Task: estimate the DFT (r2SCAN) result for Ba3Sr4O7 in Immm.
Answer: total magnetic moment per atom 0.0 μB/atom